Simulation summary

rhombohedral GeSbAsTe [R3m]; r2SCAN+rVV10; shear modulus: 21 GPa; Young's modulus: 52 GPa
tetragonal HfNb$_4$N [I4/mmm]; r²SCAN; density: 9.57 g/cm³; energy above competing phases: 60 meV/atom; cohesive energy: 6.73 eV/atom; states at Fermi level: 0.80 per eV per atom
hexagonal Sr$_3$Mg$_6$Sn$_2$Si$_3$ [P6$_3$/m], (0001) surface; r²SCAN (remark: may be polar); surface energy: 0.89 J/m²
Ga2Si2As2TeSe [P3m1]; HSE; calculated least direct gap: 1.60 eV
orthorhombic CsAgSiTe$_3$ [P222$_1$]; r²SCAN; shear modulus: 13 GPa; Young's modulus: 34 GPa
rhombohedral AlSiS [R$\bar{3}$m]; r2SCAN+rVV10; density: 2.25 g/cm³; energy above competing phases: 24 meV/atom; cohesive energy: 4.56 eV/atom
rhombohedral La$_4$Tl$_3$ [R$\bar{3}$]; r²SCAN; net magnetic moment: 0.00 μB per atom
rhombohedral AgCrS$_2$ [R3m], (10$\bar{1}$7) surface; r²SCAN; surface energy: 0.65 J/m²